crystal & symmetry & system & theory & result \\
\hline
Al9Nb2Ta(001) surface & Immm & 5.7 Å thin film & r²SCAN & density of states within about 0.2 eV of the Fermi energy 0.576 states/eV per atom \\
TiVO4 & P-421m & (100) surface, 6.8 Å film & GGA-PBEsol & largest atomic spin magnetic moment 1.050 μ_B \\